Calculations on an N atom (bonded to 1 Al at 1.89 Å and 3 Ga at 1.95 to 1.96 Å; 3.3 Å from the defect's centre; 4.1 Å into the Al0.25Ga0.75N from the interface at the N face (000-1) of GaN) at an N vacancy (charge 0; spin moment 1 μB; 4.1 Å into the Al0.25Ga0.75N from the interface at the N face (000-1) of GaN) in a stack of pseudomorphic Al0.25Ga0.75N on GaN(0001) with HSE06 ΔSCF (remark: atoms' shifts narrowly missed their lab check; one small model of the interface; the alloy is an ordered stand-in; the mean of any spin-split line) yield a N 1s core-level shift (CLS) referenced to the same atom in the defect-free cell of -0.19 eV.
Calculations on an α-In2Se3-type monolayer of Al2Se2Te (Se-Al-Se-Al-Te from the bottom) (relaxed from a polar start, tetrahedral metal below and octahedral metal above) with LDA (remark: not checked against measurements) yield a lattice const. of 3.834 Å, an out-of-plane distance Δz between the two surface atomic planes of 6.33 Å, a height of the central anion layer above the metals' mean position of 0.403 Å, a perpendicular 2D polarization P⊥ (positive from bottom to top) of -12.89 pC/m and a vacuum-to-vacuum electrostatic potential step (top minus bottom) of -1.455 V.
With RPBE ΔSCF on r2SCAN+rVV10 geometries, we obtain for a C atom (bonded to H, 2 C and Ru; one of 4 alike) of intact adsorbed (2,4-dimethylpentadienyl)(ethylcyclopentadienyl)ruthenium on adsorbate-free W(110) (at a coverage of 0.88/nm²) (remark: its lab check passed, but had no case like this; partly dissociated, with a bond stretched by over 18%; a charge-transfer final state, so the main line may lie higher) a C 1s binding energy (referenced to the Fermi level, calibrated to one measured line) of 284.48 eV.
Calculations on B at the Si position complexed with an O monovacancy (B_Si–V_O) in zircon-type HfSiO4 (charge +1, Cs symmetry, local vibrational mode: the 3rd highest of 3, in a phonon gap) with PBEsol at r2SCAN's lattice (remark: its lab check passed, but had no case like this) yield a wave number within the harmonic approximation of 696 1/cm.
With r2SCAN-D4/SMD//B3LYP-D4, we obtain for the rupture of the Si–N linkage of Si(NH2)3–NH2 (a molecular model of silicon nitride) by H3PO4 and H3O⁺ acting together in water (explicit solvation by 3 extra waters, 1 molar etchant in preassociated form, associative channel, distinct from the lowest channel identified) (remark: this method missed its lab check; ωB97M-V's Si-N barriers are far below those from measured etch rates) a Gibbs free energy barrier at 25 °C (largest rise from the reactants or any preceding minimum) of 75.2 kJ/mol.
Calculations on the reaction Ca* + 2 HCl(g) + CO(g) → Ca vacancy holding 2 H + CaCl2(CO)(g) at a top Ca atom (originally bonded to 5 O) on bare CaO(100) surface (surface unit cell of 1.37 nm²) with HSE06-D3(BJ)//r2SCAN+rVV10 (remark: not checked against measurements) yield an energy change of the overall reaction per etched atom of -0.07 eV.
With a mean-field microkinetic model on optB88-vdW//rev-vdW-DF2 (worse than guessing on published processes), we obtain for thermal ALD of Ni on Ni(111) from Ni(CO)4, then O3 (doses: 10 Pa for 2 s then 100 Pa for 10 s, with 5 s purges) (remark: this model missed its lab check; the growth of metal is probably false, as such processes give oxides; the model has no sink for the precursor's carbon, so any that stays limits growth; no sign that the precursor is stable; saturation is unsure, as dense layers rebuild the surface) an upper temperature limit of the ALD window (scanned from 50 to 400 °C) of 50 °C.
With r²SCAN, we obtain for an O atom (bonded to 1 Ga and 2 Zn; 2.76 Å from the defect) at an O vacancy (charge 0; the missing O was bonded to 1 Ga and 2 Zn; nearest metals Ga at 1.5 Å, Zn at 1.5 Å, Zn at 1.9 Å, Ga at 3.0 Å and Zn at 3.3 Å) in amorphous Ga-Zn oxide (Ga:Zn = 1:2) (remark: such values missed their lab check; a learned potential made the glass; the sign means little, as η is near 1) a ¹⁷O NMR quadrupolar coupling parameter C_Q of 3.89 MHz and an electric-field-gradient (EFG) asymmetry η of 0.91.
Calculations on a vacuum-separated HfO2 (001) slab containing 6 cation planes and constructed from the tetragonal structure (space group P42/nmc) (indices defined for lattice constants 3.6, 3.6, 5.2 Å, nothing adsorbed) with r2SCAN+rVV10 (remark: not checked against measurements; it may have no barrier to the lower form; only metastable) yield a γ_surf (mean of both faces) of 1.77 J m⁻², an energy with respect to the bulk monoclinic (P21/c) phase of 597.1 meV per cation, an E − E_min (E_min: lowest energy found for this film) of 50 meV per cation and an abs. face-to-face vacuum-level offset of 0.00 eV.
With LAK on r2SCAN geometries, we obtain for a Zn atom (bonded to 3 O and 1 H; to 5 O without the defect; 1.76 Å from the defect) at an O vacancy holding one H (charge -1; as H on metal; the missing O was bonded to 1 In and 3 Zn; nearest metals Zn at 1.8 Å, Zn at 2.0 Å, Zn at 2.2 Å, In at 2.7 Å and Zn at 3.0 Å) in a-In-Zn-O (cation ratio In:Zn = 1:5) (remark: such values missed their lab check; a learned potential made the glass; it may ionize in a larger cell; metals trap two of the electrons, and in HSE06 such forms are almost never as stable as charge +1; includes a lasting rearrangement of the glass) a ⁶⁷Zn NMR quadrupolar coupling parameter C_Q of -27.7 MHz.
With HSE, we obtain for a near-interface V_Si for SiO2 on polar-face 4H-SiC (model 4) (6.4 Å deep in 4H-SiC from interface 2, SiO2 on the (000-1) C face, 4-fold C-coordinated site) (remark: one site in one model; the defect moves or rebonds away from this site) a net magnetic moment (spin only) in charge state +2 of 0.00 μB and a R_min(C-C) across the vacancy (charge +2) of 1.52 Å.
Calculations on a vacancy of Al in rhombohedral LaAlO3 (space group R-3c) (net spin 0 μB at charge -1 and 1 μB at charge -2) with HISS (remark: one charge is never the lowest (negative U); one vibration describes it poorly; such barriers missed their lab check, and real ones can be far lower) yield a ΔEb for hole capture, q = -2 (classical, from potential energy curves along the configuration coordinate) of 0.75 eV.
Calculations on substitutional tungsten (W_Zn) near the interface in an amorphous Al2O3-on-InGaZn4O7 stack, both layers amorphous (0.0 Å into the a-Al2O3 from interface 1) with r²SCAN (remark: one site in one model; one charge is only metastable; a lower electronic state wasn't relaxed; the same calculation in HSE06 missed its lab check) yield a Fermi level above the amorphous InGaZn4O7 VBM at which charge states +1 and 0 have equal formation energy of 2.65 eV.
Calculations on Re on Y's site in YAG (Y3Al5O12) (space group Ia-3d) with DD-RSH-CAM yield a dNN(Re–O) at q = -2 of 2.06 Å and an off-center displacement of Re (charge state -2) of 1.04 Å.
Calculations on F at the O position complexed with H in an interstitial position (F_O–H_i) in θ-Al2O3 (space group C2/m) (defect charge -1, S = 1/2, O position (3 × Al, d_avg = 1.83 Å), ~C1 point symmetry) with DD-PBE0 on HSE06 geometries (remark: this charge is never the stable one) yield an integrated spin density summed over all Al sites of 0.57 electrons, an integrated spin density summed over all F sites of 0.07 electrons, an integrated spin density summed over all H sites of 0.03 electrons and an integrated spin density summed over all O sites of 0.33 electrons.
With HSE, we obtain for N at the O position complexed with Si at the In position (N_O–Si_In) in bixbyite In2O3 (space group Ia-3) (lowest-energy configuration for each charge state) (remark: not checked against measurements) a (+4/+3) CTL above the VBM of 1.24 eV.